Simulation summary

crystal & symmetry & case & theory & remark & ΔEf [eV] \\
\hline
LaRuRhAs2 & I-4m2 & neutral La vacancy, 25-atom cell, from the pure elements & HSE06 & doubtful: it includes the strain energy of another functional's geometry & 3.62 \\
rhombohedral In8P7Sb & R3m, No. 160 & Sb_{In} (q = 0) (site 7 of 8), 48 atoms per supercell, pure elements as reference & r2SCAN & - & 1.68 \\
rhombohedral VZnLa2O6 & R-3, No. 148 & v_{La} (q = 0), 30 atoms per supercell, pure elements as reference & AM05 & doubtful: it includes the strain energy of another functional's geometry & 5.98 \\
orthorhombic Sc3AsS2 & Immm, No. 71 & As_{i} (q = 0), 30 atoms per supercell, pure elements as reference & rMS-RPBEl & doubtful: it includes the strain energy of another functional's geometry & 4.04 \\
Mg5RhAg & P4/mmm & neutral Ag interstitial, 28-atom cell, from the pure elements & r2SCAN & - & -0.71 \\
triclinic Sn3TiS5Se3 & P1, No. 1 & V_{S} (q = 0) (site 3 of 5), 24 atoms per supercell, pure elements as reference & rVV10 & - & 1.36 \\
Ni6AuAg3In2 & P3m1 & neutral Au-on-In antisite (13-fold site), 36-atom cell, from the pure elements & r2SCAN & - & 0.41 \\
monoclinic InPd & C2/m, No. 12 & Pd_{In} (q = 0) (next to 5 In and 6 Pd), In-rich case, periodic cell with 30 atoms & PBEsol & - & 2.07 \\